Calculated properties

Task: estimate the DFT-r2SCAN result for monoclinic Cu2InCrSe4 [No. 6].
Answer: energy of formation -0.49 eV/atom

Q: What does r²SCAN+rVV10 give for NaTlBi2S4 [P2/m]?
A: The energy of formation is -0.68 eV/atom.

Q: What does DFT-r2SCAN give for tetragonal Li2PdCuH [No. 123]?
A: The energy of formation is -0.25 eV/atom.

Q: What does r²SCAN+U give for tetragonal BeMnF4 [No. 121]?
A: The energy of formation is -3.18 eV/atom.

Q: What does DFT-r2SCAN give for monoclinic Li2ZnSe2 [No. 10]?
A: The energy of formation is -1.16 eV/atom.

Q: What does DFT-r2SCAN give for monoclinic NaAcGeSe4 [No. 4]?
A: The energy of formation is -1.32 eV/atom.

Task: estimate the DFT-r2SCAN result for rhombohedral Hf2In7C [No. 166].
Answer: energy of formation -0.28 eV/atom

Q: What does DFT-r2SCAN give for low-cristobalite gallium orthophosphate?
A: The energy of formation is -2.31 eV/atom.
Experimentally, GaPO4 (trigonal, P3121) has a formation enthalpy of -1413 kJ/mol, or -2.441 eV/atom.

Q: What does DFT-HSE06 give for CuAlSn2P4 [I-42m]?
A: The energy of formation is -0.27 eV/atom.

Task: estimate the r²SCAN+rVV10 result for PdSbPo [R3].
Answer: energy of formation -0.30 eV/atom

Q: What does r²SCAN+rVV10 give for monoclinic lead carbodiimide (PbCN2) [No. 11]?
A: The energy of formation is 0.04 eV/atom.

Q: What does DFT-r2SCAN give for tetragonal LiCu2VSe4 [No. 111]?
A: The energy of formation is -0.76 eV/atom.

Q: What does vdW-DF3-opt2 give for orthorhombic zirconium oxide (ZrO2) [No. 60]?
A: The energy of formation is -3.63 eV/atom.
As measured, ZrO2 (monoclinic, P21/c) has a formation enthalpy of -263.1 kcal/mol, or -3.803 eV/atom (298 K).

Task: estimate the r²SCAN+rVV10 result for cubic Rb3RhF6 [No. 225].
Answer: energy of formation -2.62 eV/atom

Q: What does DFT-PBEsol give for BaSr2Cu6Al3 [P-3m1]?
A: The energy of formation is -0.21 eV/atom.

Q: What does DFT-r2SCAN give for triclinic AgAu3O6 [No. 1]?
A: The energy of formation is -0.13 eV/atom.

Task: estimate the r²SCAN+rVV10 result for monoclinic K5Br7 [No. 12].
Answer: energy of formation -1.63 eV/atom

Task: estimate the PBE0 result for rhombohedral LaBiMn2O6 [No. 146].
Answer: energy of formation -2.13 eV/atom

Task: estimate the r²SCAN+rVV10 result for tetragonal Sr2Sb [No. 139].
Answer: energy of formation -1.06 eV/atom

Task: estimate the DFT-r2SCAN result for BaAg2Zn [P4mm].
Answer: energy of formation -0.09 eV/atom

Task: estimate the DFT-PBE result for LiCu2Si [Fm-3m].
Answer: energy of formation -0.23 eV/atom

Task: estimate the r²SCAN+rVV10 result for tetragonal Cs2TlCdBr2Cl4 [No. 123] (ISPIN = 1).
Answer: energy of formation -1.60 eV/atom

Q: What does r²SCAN+rVV10 give for monoclinic CdSn2Br6 [No. 12]?
A: The energy of formation is -0.90 eV/atom.

Q: What does r²SCAN+rVV10 give for tetragonal CdIn2I4 [No. 121]?
A: The energy of formation is -0.57 eV/atom.